Calculated properties

Cd2 S1 Se1 Te6 Zn6 in Cm, monoclinic; Stillinger-Weber (force field); Voigt–Reuss–Hill shear modulus 23.68 GPa; Young's modulus (Voigt–Reuss–Hill average) 62.05 GPa; highest Γ-point phonon frequency of the simulation cell 404.2 1/cm; mixing energy relative to CdZn3SeTe3 and CdZn3STe3 in the R3m structure -0.034 meV atom⁻¹; Poisson's ratio from the Hill-averaged bulk and shear moduli 0.310; polycrystalline longitudinal elastic wave velocity v_l 3.931 km s⁻¹
Cd6 S9 Se2 Te1 Zn6 in P31m, trigonal; Stillinger-Weber (force field); Voigt–Reuss–Hill shear modulus 37.33 GPa; Young's modulus (Voigt–Reuss–Hill average) 95.73 GPa; highest Γ-point phonon frequency of the simulation cell 440.2 1/cm; mixing energy relative to Cd2Zn2S3Se and Cd2Zn2S3Te in the P3m1 structure -0.298 meV atom⁻¹; Poisson's ratio from the Hill-averaged bulk and shear moduli 0.282; polycrystalline longitudinal elastic wave velocity v_l 5.036 km s⁻¹
Al2 As1 In4 N3 P2 in R3, rhombohedral; PET-OMat-S (machine-learned potential); Voigt–Reuss–Hill shear modulus 26.23 GPa; Young's modulus (Voigt–Reuss–Hill average) 70.88 GPa; elastic tensor component C11 100.5 GPa; elastic tensor component C12 64.37 GPa; elastic tensor component C13 57.04 GPa; elastic tensor component C33 170.0 GPa
NbIr5Ga4 in P4/mmm; SevenNet-l3i5 (machine-learned potential); Voigt–Reuss–Hill shear modulus 41.52 GPa; Young's modulus (Voigt–Reuss–Hill average) 117.5 GPa; elastic tensor component C11 314.6 GPa; elastic tensor component C12 194.6 GPa; elastic tensor component C13 190.7 GPa; elastic tensor component C33 299.9 GPa